- K (Im-3m): optB86b-vdW elastic stiffness c33 4.3 GPa, elastic stiffness c44 2.9 GPa, elastic stiffness c66 2.9 GPa [experiment: C44 = 1.88 GPa (cubic, single crystal, 295 K)]
- KAg₂SbS₃ (P1̄): B3LYP lattice parameter a 7.016 Å, length of lattice vector b 9.768 Å, c-axis length 11.305 Å, lattice angle α 92.07 °, lattice angle β 92.43 °, unit cell angle ∠(a, b) 89.57 °